Calculated properties

TiN(001)/a-SiO2/TiN(001) (+1.7 O/nm²), Ti atom (bonded to 1 O at 1.78 Å and 5 N at 2.08 to 2.38 Å; bonded to the added O; 0.3 Å outside the electrode's outer plane) at interstitial O (2.0 Å into the amorphous SiO2 from the electrode's outer plane) in a stack
functional: r2SCAN ΔSCF
remark: atoms' shifts narrowly missed their lab check; one small model of the interface
Ti 2p binding energy shift with respect to the same atom without the defect: 0.79 eV

monoclinic HfO2(010) between TiN(001) electrodes with 3.7 more O per nm², Ti atom (bonded to 1 O at 1.96 Å and 5 N at 2.07 to 2.16 Å; 2.0 Å from the defect's centre; in the electrode's outer plane) at an O vacancy (2.0 Å into the monoclinic HfO2(010) from the electrode's outer plane) in a stack
functional: PBEsol ΔSCF on r2SCAN geometries
remark: atoms' shifts narrowly missed their lab check; one small model of the interface; includes a wider rearrangement of the stack; atoms move off their sites; the defect has rebonded away from its first site
Ti 2p binding energy shift with respect to the same atom without the defect: -0.18 eV
initial-state component of the Ti 2p CLS vs. the same atom in the defect-free cell: -0.23 eV
contribution of final-state screening to the titanium 2p XPS shift compared with the same atom without the defect: 0.05 eV

tetragonal SrTiO3 [I4/mcm], vacancy of O next to a vacancy of Ti, charge -2, on the O site with 2 Ti at 1.96 Å and 4 Sr at 2.67 to 2.85 Å, atom: Ti with 5 O at 1.78 to 1.95 Å, 2.1 Å from the defect
functional: HSE06 ΔSCF on r2SCAN geometries
remark: such values missed their lab check, which had only other elements
Ti 2p core-electron binding energy shift (ΔCEBE) relative to the pristine lattice: -0.36 eV

amorphous HfO2 and amorphous SiO2 between TiN(001) electrodes with 1.7 more O per nm², Ti atom (bonded to 4 N at 1.98 to 2.11 Å and 1 O at 2.22 Å; 3.4 Å from the defect's centre; in the electrode's outer plane against the amorphous HfO2) at Al on N's site (2.3 Å into the amorphous HfO2 from the electrode's outer plane) in a stack
functional: PBEsol ΔSCF on r2SCAN geometries
remark: atoms' shifts narrowly missed their lab check; one small model of the interface; includes a wider rearrangement of the stack; atoms move off their sites
Ti 2p binding energy shift with respect to the same atom without the defect: -0.58 eV
initial-state component of the Ti 2p CLS vs. the same atom in the defect-free cell: -0.64 eV
contribution of final-state screening to the titanium 2p XPS shift compared with the same atom without the defect: 0.06 eV

β-trisilicon tetranitride, complex of a N-site vacancy and Ti at the Si position, charge +1, on the N site with 3 Si at 1.73 Å, atom: Ti with 4 N at 1.86 to 2.76 Å, part of the defect
functional: r2SCAN ΔSCF
remark: such values missed their lab check, which had only other elements; less sure, as charge may have moved towards the hole
Ti 2p BE shift referenced to the titanium-on-silicon defect with charge 0: 0.78 eV
final-state component of the Ti 2p CLS (vs. Ti_Si with q = 0): -0.44 eV

anatase titanium(IV) oxide [I4_1/amd], Zn at the Ti position, charge -2, atom: Ti with 6 O at 1.86 to 2.03 Å, 3.0 Å from the defect
functional: HSE06 ΔSCF on r2SCAN geometries
remark: such values missed their lab check, which had only other elements
Ti 2p core-electron binding energy shift (ΔCEBE) relative to the pristine lattice: -0.37 eV

orthorhombic Hf0.5Zr0.5O2 sandwiched between two TiN(111) electrodes, Ti atom (bonded to 5 N at 2.07 to 2.14 Å; 2.2 Å from the defect's centre; 2.3 Å into the electrode from the electrode's outer plane that the polarization points away from) at an N vacancy (3.5 Å into the electrode from the electrode's outer plane that the polarization points towards) in a stack
functional: r2SCAN ΔSCF
remark: atoms' shifts narrowly missed their lab check; one small model of the interface; the stack's own moments are left out
Ti 2p binding energy shift with respect to the same atom without the defect: -0.29 eV

TiN(001)/a-Al2O3/TiN(001) (+5.2 O/nm²), Ti atom (bonded to 1 H at 1.98 Å and 5 N at 2.02 to 2.17 Å; bonded to the added H; in the electrode's outer plane) at H on O's site (1.8 Å into the amorphous Al2O3 from the electrode's outer plane) in a stack
functional: LAK ΔSCF on r2SCAN geometries
remark: atoms' shifts narrowly missed their lab check; one small model of the interface; the stack has a lower, rebuilt form
Ti 2p binding energy shift with respect to the same atom without the defect: -0.50 eV

TiN(001)/a-ZrO2/TiN(001) (+5.2 O/nm²), Ti atom (bonded to 3 O at 1.92 to 2.08 Å and 4 N at 2.24 to 2.37 Å; bonded to the added O; 0.6 Å outside the electrode's outer plane) at interstitial O (1.7 Å into the amorphous ZrO2 from the electrode's outer plane) in a stack
functional: r2SCAN ΔSCF
remark: atoms' shifts narrowly missed their lab check; one small model of the interface; includes a wider rearrangement of the stack; atoms move off their sites
Ti 2p binding energy shift with respect to the same atom without the defect: 0.28 eV